Simulation summary

Task: estimate the AFQMC on cohesion (with the RPA's size correction) result for CaSiN2 (I-42d).
Answer: cohesive energy by AFQMC 5.46 eV per atom and share of the cohesive energy that comes from correlation 39 %

Q: What does AFQMC on cohesion (with the RPA's size correction) give for CuBeAs (F-43m, cubic)?
A: The cohesive energy by AFQMC is 3.36 eV per atom and the share of the cohesive energy that comes from correlation is 54 %.